{"compound": "amorphous ZrO₂/CrTl interface", "method": "DFT-r2SCAN", "remark": "a learned potential made the glass; this method failed a lab check: effective work function on HfO₂", "metal gate effective work function [eV]": 3.934}
{"compound": "amorphous HfSiO₄/crystalline Ru interface, interfacial oxygen 4.5 nm⁻²", "method": "DFT-r2SCAN", "remark": "a learned potential made the glass; this method failed its lab check", "metal gate effective work function [eV]": 5.468}
{"compound": "amorphous SiO₂/Ag₃Pt interface", "method": "DFT-r2SCAN", "remark": "a learned potential made the glass", "metal gate effective work function [eV]": 3.986, "electrode work function (WF) after interface cleavage [eV]": 4.218, "unrelaxed work of separation [J/m2]": 0.189}
{"compound": "amorphous HfO₂/crystalline V₃YN₄ interface", "method": "DFT-r2SCAN", "remark": "a learned potential made the glass; this method failed its lab check", "metal gate effective work function [eV]": 3.650}
{"compound": "amorphous HfO₂/NiOs interface", "method": "DFT-r2SCAN", "remark": "a learned potential made the glass; this method failed a lab check: effective work function on HfO₂", "metal gate effective work function [eV]": 4.405}
{"compound": "amorphous Al₂O₃/RuW interface", "method": "DFT-r2SCAN", "remark": "a learned potential made the glass; this method failed a lab check: effective work function on HfO₂", "metal gate effective work function [eV]": 4.299}
{"compound": "Ni3Al on amorphous HfSiO4", "method": "DFT-r2SCAN", "remark": "a learned potential made the glass; this method failed a lab check: effective work function on HfO₂", "metal gate effective work function [eV]": 4.421}
{"compound": "amorphous Al₂O₃/MnRu interface", "method": "DFT-r2SCAN", "remark": "a learned potential made the glass; this method failed a lab check: effective work function on HfO₂", "metal gate effective work function [eV]": 4.289}
{"compound": "amorphous HfO₂/crystalline NbRu interface, interfacial oxygen 7 nm⁻²", "method": "DFT-r2SCAN", "remark": "a learned potential made the glass; this method failed its lab check", "metal gate effective work function [eV]": 4.461}
{"compound": "amorphous HfSiO₄/crystalline V₃HfN₄ interface", "method": "DFT-r2SCAN", "remark": "a learned potential made the glass; this method failed its lab check", "metal gate effective work function [eV]": 4.010}
{"compound": "amorphous Al₂O₃/TaY interface", "method": "DFT-r2SCAN", "remark": "a learned potential made the glass; this method failed a lab check: effective work function on HfO₂", "metal gate effective work function [eV]": 3.447}
{"compound": "amorphous Al₂O₃/Ta₃Si interface", "method": "DFT-r2SCAN", "remark": "a learned potential made the glass; this method failed a lab check: effective work function on HfO₂", "metal gate effective work function [eV]": 3.914}
{"compound": "amorphous ZrO₂/crystalline V interface", "method": "DFT-r2SCAN", "remark": "a learned potential made the glass; this method failed its lab check", "metal gate effective work function [eV]": 3.635}
{"compound": "crystalline Ru3Zr on amorphous Al2O3 with 4.5 O/nm² between them", "method": "DFT-r2SCAN", "remark": "a learned potential made the glass; this method failed its lab check", "metal gate effective work function [eV]": 4.320}
{"compound": "amorphous ZrO₂/Ga₃In interface", "method": "DFT-r2SCAN", "remark": "a learned potential made the glass; this method failed a lab check: effective work function on HfO₂", "metal gate effective work function [eV]": 4.014}
{"compound": "amorphous ZrO₂/crystalline NbRu interface, interfacial oxygen 7 nm⁻²", "method": "DFT-r2SCAN", "remark": "a learned potential made the glass; this method failed its lab check", "metal gate effective work function [eV]": 4.316}